Calculated properties

Compound, Space group, Case, Functional, Remark, Result
shandite Ni3Sn2S2, -, -, revTPSS, doubtful, density of states within about 0.4 eV of the Fermi level 0.460 states/eV per atom
Lu2LaYB16, Pm, -, DFT (PBE), -, density of states within about 0.4 eV of the Fermi level 0.114 states/eV per atom
Sr2HfRuO6, I4/m, "F_O (6-fold site), x_F = 16.7%", DFT-LDA, doubtful, density of states within about 0.4 eV of the Fermi level 0.323 states/eV per atom; spin polarisation near the Fermi level -50.78 %
Ti2NbRu4Al, R-3m, "Zn_Al, 1 out of 4", DFT (PBE), -, density of states within about 0.4 eV of the Fermi level 0.255 states/eV per atom
Ti3VO8, Cmmm, -, LAK, doubtful, density of states within about 0.4 eV of the Fermi level 0.108 states/eV per atom; spin polarisation near the Fermi level 97.68 %
ordered Sn0.25Ge0.75, P3m1, "P_Sn (next to 1 Ge and 3 Sn), x_P = 11.1%", r2SCAN meta-GGA, -, density of states within about 0.4 eV of the Fermi level 0.149 states/eV per atom
TiC (titanium(IV) carbide), P6_3/mmc, "P_C, 1 out of 16", DFT-LDA, -, density of states within about 0.4 eV of the Fermi level 0.197 states/eV per atom
Ag2NiSn, P4/nmm, "Cd_Ag (13-fold site), x_Cd = 12.5%", DFT-LDA, -, density of states within about 0.4 eV of the Fermi level 0.462 states/eV per atom
Ti4C3N, R-3m, "neutral N_C (site 1 of 2), 32-site supercell", DFT (PBEsol), -, density of states within about 0.4 eV of the Fermi level 0.254 states/eV per atom
Zr3Sn, Fm-3m, -, DFT (PBE), -, density of states within about 0.4 eV of the Fermi level 1.182 states/eV per atom
CaPd2Ge2, I4/mmm, with -1.5% equibiaxial strain parallel to (001) in the ordered crystal's frame, DFT (PBE), -, density of states within about 0.4 eV of the Fermi level 0.535 states/eV per atom
Hf3Zr3CN5, P2/m, "neutral Hf-on-Zr antisite (next to 6 N), 24-atom cell", DFT (PBEsol), -, density of states within about 0.4 eV of the Fermi level 0.286 states/eV per atom
AuInTe2, R3m, -, r2SCAN meta-GGA, -, density of states within about 0.4 eV of the Fermi level 0.193 states/eV per atom
Pt2HgTe3, P-3m1, -, optB88-vdW, -, density of states within about 0.4 eV of the Fermi level 0.270 states/eV per atom
ZrTi2N3, P-3m1, "neutral Va_Zr, 24-site supercell", DFT-LDA, -, density of states within about 0.4 eV of the Fermi level 0.366 states/eV per atom
HfTiH2, Pm, -, r2SCAN meta-GGA, -, density of states within about 0.4 eV of the Fermi level 0.494 states/eV per atom
AgAl3, Cmmm, "neutral Ag_Al (next to 4 Ag and 8 Al), 32-site supercell", revPBE+D3(BJ), -, density of states within about 0.4 eV of the Fermi level 0.357 states/eV per atom
Pt8In2As, P4/mmm, "Ag_Pt (site 3 of 3), x_Ag = 6.25%", revTPSS, -, density of states within about 0.4 eV of the Fermi level 0.364 states/eV per atom
Al, R-3m, -, DFT (PBEsol), -, density of states within about 0.4 eV of the Fermi level 0.250 states/eV per atom
NbW2Si6, C2/m, "neutral Si vacancy (next to 5 Si and 5 W), 27-atom cell", DFT (PBE), -, density of states within about 0.4 eV of the Fermi level 0.364 states/eV per atom
RuCuAl2, P4/mmm, "Ga substituting for Al, 1 in 16", DFT (PBEsol), -, density of states within about 0.4 eV of the Fermi level 0.303 states/eV per atom
ordered Zr0.75Ti0.25C, Pm-3m, -, r²SCAN+rVV10, -, density of states within about 0.4 eV of the Fermi level 0.140 states/eV per atom
Ti2Al5, R-3m, "Si_Al (site 1 of 3), x_Si = 20%", TPSS, -, density of states within about 0.4 eV of the Fermi level 0.667 states/eV per atom
Ba2RuNbO6, P4/mmm, "N_O (next to 2 Nb), x_N = 16.7%", r2SCAN meta-GGA, -, density of states within about 0.4 eV of the Fermi level 0.456 states/eV per atom